orthorhombic Sr2Ge in Pnma by r2SCAN → cv at 298 K 0.295 J/(g K)